Ca3Pd2Sn3 in C2/m
functional: GGA-PBEsol
Debye temperature derived from elastic moduli: 244.1 K

orthorhombic BaCaCdSb2 in Cmc2_1
functional: GGA-PBEsol
Debye temperature derived from elastic moduli: 215.9 K

Sc3RuCo2Sn3 in P-62m
functional: GGA-PBEsol
Debye temperature derived from elastic moduli: 339.9 K

monoclinic Au4In4SnBi3 in Pm
functional: PET-MAD-S 1.6 (machine-learned potential)
Debye temperature derived from elastic moduli: 117.5 K

monoclinic PtNiGa in C2/m
functional: GGA-PBEsol
Debye temperature derived from elastic moduli: 319.5 K

monoclinic Pd7Au2 in C2/m
functional: r2SCAN meta-GGA
Debye temperature derived from elastic moduli: 237.6 K

monoclinic Fe3Co6NiPd5 in Cm
functional: EAM (force field)
Debye temperature derived from elastic moduli: 338.3 K

orthorhombic In5P2AsSb2 in Imm2
functional: GGA-PBEsol
Debye temperature derived from elastic moduli: 234.2 K